At the HSE06 level, Nb2Fe3Co (R-3m) shows a theoretical band gap E_g of 0.00 eV.
According to HSE06, Ta2NbIn (P4/mmm, #123) (lattice parameters set to Zr2NbIn values) has a theoretical band gap E_g of 0.00 eV.
At the AM05 level, Y2NBi (P4/nmm, #129) (+2% equibiaxial strain in (110), other strain components zero) shows a theoretical band gap E_g of 0.00 eV.
At the PBEsol level, Ba2Al3Ge (P-6m2, #187) shows a theoretical band gap E_g of 0.00 eV.
At the HSE06 level, WTaGe2Si2 (Amm2, #38) shows a theoretical band gap E_g of 0.00 eV.
According to PBEsol+DMFT, CrHfWN3 (P3m1, #156) has a theoretical band gap E_g of 0.00 eV.
At the HISS+SOC level, PbSi6C7 (R3m) shows a theoretical band gap E_g of 1.15 eV.
At the HSE06 level, TaMo (Cmmm) shows a theoretical band gap E_g of 0.00 eV.
At the HSE12s level, L21 Fe2MnGa (Fm-3m) (remark: not the ground state) shows a theoretical band gap E_g of 0.00 eV.
At the HSE06 level, Sr2Sc2O5 (P4/mmm, #123) (lattice parameters set to Ba2Sc2O5 values) shows a theoretical band gap E_g of 3.38 eV.
According to HSE06, Sr3MgN (Pm-3m, #221) has a theoretical band gap E_g of 0.00 eV.
According to r²SCAN, AlBiS2 (C2/c, #15) has a theoretical band gap E_g of 0.00 eV.
According to PBEsol, TlAuI2 (C2/m, #12) (under uniaxial strain of +0.5% in the [001] direction) has a theoretical band gap E_g of 1.45 eV.
At the RS-DDH+SOC level, BiSeBr (P63mc, #186) shows a theoretical band gap E_g of 1.21 eV. In experiments on BiSeBr (Pnma), the optical gap is 1.54 eV (light polarised E perpendicular to c).
According to DD-r2SCANH, NiY2SiO6 (R-3, #148) has a theoretical band gap E_g of 6.36 eV.
At the WC level, BaPdInAl (R3m) shows a theoretical band gap E_g of 0.00 eV.